First-principles data

r2SCAN meta-GGA gives SrHfRh2 (P4/mmm) an elastic constant C11 of 188 GPa, an elastic constant C12 of 71.9 GPa, an elastic constant C13 of 60.5 GPa, an elastic constant C33 of 175 GPa, an elastic constant C44 of 32.7 GPa and an elastic constant C66 of 39.9 GPa. r2SCAN meta-GGA gives Hf₂CoP (P2₁/m) a ħω_p (intraband, unscreened) of 3.51 eV, a smallest eigenvalue of the unscreened plasma frequency tensor of 2.69 eV, a lowest plasmon excitation energy of 19.52 eV, a fraction of incident sunlight absorbed by an opaque specimen of 48 %, a visible transmittance T_vis at a film thickness of 10 nm of 30 % and a spectral width of the hyperbolic regime of 0.00 eV. r2SCAN+U+rVV10 gives Fr₂CrI₄ (I4/mmm) a DOS at EF of 0.11 per eV per atom. HSE06 hybrid DFT gives CuTaSe3 (Pnma) a calculated band gap of 0.8 eV. r2SCAN+rVV10 predicts that C15H18ClNO4S (P21) has a zz component of the N electric-field-gradient tensor in its principal axis system of -10.9 ×10²¹ V/m², an EFG asymmetry (N) of 0.08, a N quadrupolar coupling constant CQ (absolute value) of 5.38 MHz, a N NQR frequency ν_NQR (highest line) of 4.14 MHz, a zz component of the S electric-field-gradient tensor in its principal axis system of -27.1 ×10²¹ V/m² and an EFG asymmetry (S) of 0.59. r2SCAN meta-GGA gives HfRhZn₁₁ (C2/m) a heat of formation of -0.2 eV atom⁻¹. r2SCAN meta-GGA predicts that Mn₂CrSe₄ (P1̄) has an elastic constant C45 of -5.4 GPa, an elastic constant C46 of 6.4 GPa and an elastic constant C56 of 2.5 GPa. r2SCAN meta-GGA gives Ca₄GdO(BO₃)₃ (Cm) a mean Bader atomic volume of calcium of 11.8 Å3, a mean Bader atomic volume of gadolinium of 14.9 Å3, a mean Bader atomic volume of boron of 1.6 Å3 and a mean Bader atomic volume of oxygen of 15.8 Å3.